First-principles data

Within DFT-r2SCAN, the (132) facet of Ce7Y2Pt2Pa2O24 [Imm2] (remark: with the H2O split) is found to have a H2O adsorption energy (ΔE_ads) at a cationic metal or metalloid center of -1.97 eV and a cation-site adsorption energy of H2O relative to that of NH3 of 0.42 eV.
The (100) facet of ZnMoO4 [I-4] (on: cation) was studied in r2SCAN+U, where its H2O adsorption energy (ΔE_ads) at a cationic metal or metalloid center equals -0.82 eV, its NH3 adsorption energy (ΔE_ads) at a cationic metal or metalloid center equals -1.21 eV and its cation-site adsorption energy of H2O relative to that of NH3 equals 0.39 eV.
The (001) facet of N-Nb2O5 was studied in DFT-r2SCAN, where its H2O adsorption energy (ΔE_ads) at a cationic metal or metalloid center equals -0.65 eV, its NH3 adsorption energy (ΔE_ads) at a cationic metal or metalloid center equals -0.86 eV and its cation-site adsorption energy of H2O relative to that of NH3 equals 0.21 eV.
Within r2SCAN+U, the (001) facet of TiO2 [I4/mmm] (on: cation) is found to have a H2O adsorption energy (ΔE_ads) at a cationic metal or metalloid center of -0.66 eV, a NH3 adsorption energy (ΔE_ads) at a cationic metal or metalloid center of -0.88 eV and a cation-site adsorption energy of H2O relative to that of NH3 of 0.22 eV.
The (121) surface of PtTi4O10 [I41/a] (on: cation) was studied in r2SCAN+U, where its H2O adsorption energy (ΔE_ads) at a cationic metal or metalloid center equals -1.46 eV, its NH3 adsorption energy (ΔE_ads) at a cationic metal or metalloid center equals -2.30 eV and its cation-site adsorption energy of H2O relative to that of NH3 equals 0.85 eV.
The (130) facet of Ti2O3 [Immm] (on: cation) was studied in r2SCAN+U (remark: with the H2O split), where its H2O adsorption energy (ΔE_ads) at a cationic metal or metalloid center equals -1.09 eV and its cation-site adsorption energy of H2O relative to that of NH3 equals -0.04 eV.
The (100) facet of HgTiTeO6 [Pna21] was studied in DFT-r2SCAN, where its H2O adsorption energy (ΔE_ads) at a cationic metal or metalloid center equals -0.85 eV.
The (01-12) surface of Co2O3 [R-3c] (on: cation) was studied in r2SCAN+U, where its H2O adsorption energy (ΔE_ads) at a cationic metal or metalloid center equals -1.18 eV, its NH3 adsorption energy (ΔE_ads) at a cationic metal or metalloid center equals -1.57 eV and its cation-site adsorption energy of H2O relative to that of NH3 equals 0.39 eV.